BN in #216, Si in an interstitial position, charge state q = 0; HSE06 (partly with r2SCAN force constants) + T-matrix and Boltzmann transport (remark: the same calculation in r2SCAN missed its lab check; from a small supercell, whose images affect the defect strongly); defect concentration at which κ_latt(300 K) is 10% below its defect-free value 2e+18 per cm³; defect concentration at which κ_latt(300 K) is 50% below its defect-free value 2.7e+19 per cm³
4H-SiC, substitutional Rh on the C site, 4H structure, k site of the C sublattice, defect charge +1, phonon-carrier scattering excluded, isotropic average; HSE06 (partly with r2SCAN force constants) + T-matrix and Boltzmann transport (remark: the same calculation in r2SCAN missed its lab check on dopants that give free carriers; the defect's scattering is probably a little low; from a small supercell, whose images affect the defect strongly); defect concentration at which κ_latt(300 K) is 10% below its defect-free value 1.2e+18 per cm³; defect concentration at which κ_latt(300 K) is 50% below its defect-free value 2.9e+19 per cm³
zinc-blende AlSb, substitutional Sn on the Al site, +1 charge state, excluding phonon scattering by free carriers; r2SCAN + T-matrix and Boltzmann transport (remark: this method missed its lab check on dopants that give free carriers; the defect's scattering is probably a little low); defect concentration at which κ_latt(300 K) is 10% below its defect-free value 6.7e+18 per cm³; defect concentration at which κ_latt(300 K) is 50% below its defect-free value 9.7e+19 per cm³
zinc-blende GaAs in F-43m, F on As's site, charge +2, F relaxed off the site, no free-carrier scattering; PBEsol (partly with r2SCAN force constants) + T-matrix and Boltzmann transport (remark: the same calculation in r2SCAN missed its lab check on dopants that give free carriers; the defect's scattering is probably a little low); defect concentration at which κ_latt(300 K) is 10% below its defect-free value 3.8e+18 per cm³; defect concentration at which κ_latt(300 K) is 50% below its defect-free value 6.2e+19 per cm³